Computed values

thermally activated (plasma-free) ALD of NbSi₂ on NbSi₂(10-12) with Si termination, half-cycles in the order NbF₅, SiH₃CH₃, doses: 10 Pa for 2 s then 100 Pa for 10 s, with 5 s purges; a mean-field microkinetic model on rev-vdW-DF2 (worse than guessing on published processes) (remark: this model missed its lab check; saturation is unsure, as dense layers rebuild the surface; no growth of NbSi2, with solid C favoured; that may be false, as this functional puts deposition too far uphill); net number of Nb atoms deposited per unit area per cycle at 300 °C: 0.029 atoms/nm²; net number of Si atoms deposited per unit area per cycle at 300 °C: 0.018 atoms/nm²; net number of Nb atoms deposited per unit area per cycle at 400 °C: 0.012 atoms/nm²; net number of Si atoms deposited per unit area per cycle at 400 °C: 0.023 atoms/nm²